First-principles data

crystal; space group; functional; result
Sc2Fe5GeB2; P4/mbm, no. 127; r²SCAN; "plasma frequency 3.19 eV; rms Fermi velocity 3.14 ×10⁵ m/s; resistivity times mean free path 18.3 ×10⁻¹⁶ Ω m²; lowest plasma frequency 2.50 eV; highest plasma frequency 4.24 eV; resistivity times mean free path along best axis 11.9 ×10⁻¹⁶ Ω m²"
FeIn2TeSe3; P1, no. 1; r2SCAN+rVV10; formation energy -0.5 eV per atom